DFT results

Si$_{5}$C$_{3}$ (#215) by PBE → formation energy per atom 0.16 eV per atom